Computed values

Within LDA, Mg<sub>2</sub>FeO<sub>4</sub> [Cmmm] (spins up-up-down) is found to have an electronic DOS in a window of about ±0.4 eV centered on the Fermi energy of 0.489 states/eV per atom, a degree of spin polarisation around E<sub>F</sub> of -32.50 % and a maximum local spin moment of 1.629 μ_B.